Simulation summary

BaSrZn2SiSn [P3m1], neutral native Zn interstitial, 24-atom supercell | HSE06 | mean density of states in a window of roughly ±0.4 eV centred on E_F: 0.252 states/eV per atom
rhombohedral Ni3Se2 [R32] | HSEsol | mean density of states in a window of roughly ±0.2 eV centred on E_F: 0.328 states/eV per atom
In3GaAl4N8 [R-3m], P substituting for N (next to 6 Al), 12.5% P | PBEsol | calculated energy gap between occupied and unoccupied states: 0.000 eV
Nb6WIr [Amm2], neutral Nb monovacancy (site 2 of 4), 32-atom supercell | r2SCAN | mean density of states in a window of roughly ±0.4 eV centred on E_F: 0.697 states/eV per atom
La3CoBi [R-3m], Al substituting for Co, 1 in 7 | optPBE-vdW (remark: doubtful: it includes the strain energy of another functional's geometry) | energy of substitution: 2.34 eV
Nb2Co, film, in (101) orientation,, around 10 angstroms thick, outermost cobalt swapped out for nickel | LDA | work function φ: 4.35 eV
gahnite (ZnAl2O4) | r2SCAN+SOC | calculated bandgap energy: 4.77 eV
CaLaRh4In2 [P-6m2], neutral antisite La on the In sublattice, 32-atom supercell | PBEsol | mean density of states in a window of roughly ±0.4 eV centred on E_F: 0.664 states/eV per atom
SrCaCo4Ga4 [F222] | MACE-MPA-0 (machine-learned potential) | average volume per atom: 18.2 Å^3/atom
Fe3O4 [Amm2], Ca replacing Fe (site 1 of 2), 1 out of 18 | r2SCAN (remark: doubtful: the cells may differ in a second way, such as a distortion that only some of them made, so their differences needn't come from the stated change) | mean density of states in a window of roughly ±0.4 eV centred on E_F: 0.261 states/eV per atom
Zr2VAl3 [R-3m] | TM | mean density of states in a window of roughly ±0.4 eV centred on E_F: 0.889 states/eV per atom
Zr4CoNi [I422], neutral antisite Co on the Ni sublattice, 24-atom supercell | HSE12s | mean density of states in a window of roughly ±0.4 eV centred on E_F: 0.902 states/eV per atom
MgY2Sc [P4/mmm], (110) surface, 12.4 Å film | r2SCAN+rVV10 | calculated bandgap energy: 0.00 eV
Pb7S3SeTe3 [Cm], Li substituting for Pb (site 4 of 7), 1 in 21 | r2SCAN+rVV10+SOC (remark: doubtful: it includes the strain energy of another functional's geometry) | energy of substitution: -0.57 eV
GaAl6As7 [I-4m2], neutral Al-on-As antisite (site 1 of 4), 28-atom cell | r2SCAN (remark: doubtful: the moment doesn't fit the electron count, so bands are partly filled on this k-mesh) | total spin magnetic moment of the cell: 1 μB | maximum atom-resolved spin moment: 0.166 μB
Ta8Ir [I4/mmm], neutral Ta vacancy (8-fold site), 27-atom cell, Ta-rich | PET-MAD-S 1.6 (machine-learned potential) | defect formation energy: 2.42 eV
Sr2Ag3ZnAl4 [C222], Mg substituting for Ag (4-fold site), 1 in 9 | r2SCAN | lattice constant a: 6.318 Å | unit-cell parameter b: 6.299 Å | c-axis length: 11.02 Å | average nearest-neighbor distance at the 4-coordinate dopant site: 2.758 Å | relative change in mean atomic volume: 1.060 %
RuC2 [Pmmn] | PBEsol | bulk modulus B_0: 209 GPa
In2AlN2As [P3m1], neutral N monovacancy (next to 4 In), 24 atoms per supercell, pure elements as reference | PBEsol | defect formation energy: 1.27 eV
La2MoO5 [I4/m], Nb substituting for Mo, 1 in 4 | HSE06 | calculated largest energy gap near the Fermi level: 1.078 eV | calculated energy gap between occupied and unoccupied states: 0.000 eV
AgGaSTe [I212121], Se replacing Te, 1 out of 8 | r2SCAN | lattice constant a: 5.849 Å | unit-cell parameter b: 6.254 Å | c-axis length: 11.10 Å | average nearest-neighbor distance at the 4-coordinate dopant site: 2.555 Å | relative change in mean atomic volume: -1.396 %
MgZr2ScRu2 [I4mm] | PET-MAD-S 1.6 (machine-learned potential) | average volume per atom: 19.0 Å^3/atom
vacancy-ordered double perovskite Rb2ZrCl6 [Fm-3m], (111) surface, 5.8 Å film | r2SCAN | ionisation energy: 7.32 eV
Cr2Ti3NbN6 [P3m1] | PBEsol+DMFT | maximum long-time d-shell magnetic moment in the paramagnetic phase: 2.536 μB | largest equal-time local magnetic moment of any d shell: 2.840 μB